DFT results

crystal	case	theory	remark	result
Si(100)-(2×1), with one H on each dimer atom	reaction Si-H* + SiH4 → Si-SiH3* + H2 (ligand exchange on a hydrogen-ended surface), 1.18 nm² cell	transition-state theory on HSE06-D3(BJ)//r2SCAN+rVV10 with a ωB97M-V cluster correction	not checked against measurements	log10 reaction rate (s⁻¹ per free site, from the gas, 1 Torr, 100 °C) -31.5; log10 reaction rate (s⁻¹ per free site, from the gas, 1 Torr, 200 °C) -24.1; log10 reaction rate (s⁻¹ per free site, from the gas, 1 Torr, 300 °C) -19.3; log10 reaction rate (s⁻¹ per free site, from the gas, 1 Torr, 400 °C) -15.9; decadic logarithm of the unimolecular rate constant (s⁻¹) for reaction of the adsorbed complex at 100 °C -25.8; decadic logarithm of the unimolecular rate constant (s⁻¹) for reaction of the adsorbed complex at 200 °C -17.8
hydroxylated low-cristobalite SiO₂(101) with 4.9 non-geminal silanols per nm²	etch step (*CH2)2(*O)SiF + HF(g) → (*CH2)(*O)SiF2 + *CH3 (HF breaking the Si-C back bond; CH2 in place of two of the site's O neighbours), periodic surface cell, 1.63 nm² in area	transition-state theory on rev-vdW-DF2//r2SCAN+rVV10	r2SCAN+rVV10 missed its lab check on barriers	log10 of the rate per empty site in s⁻¹ for gas-phase reactant at 1 Torr crossing the barrier at 25 °C -23.2; log10 of the rate per empty site in s⁻¹ for gas-phase reactant at 1 Torr crossing the barrier at 250 °C -12.2; log10 of the rate per empty site in s⁻¹ for gas-phase reactant at 1 Torr crossing the barrier at 600 °C -6.3; common logarithm of the elementary-step rate constant in s⁻¹ at 25 °C, referenced to the adsorbed state -23.1; common logarithm of the elementary-step rate constant in s⁻¹ at 250 °C, referenced to the adsorbed state -7.9; common logarithm of the elementary-step rate constant in s⁻¹ at 600 °C, referenced to the adsorbed state 0.1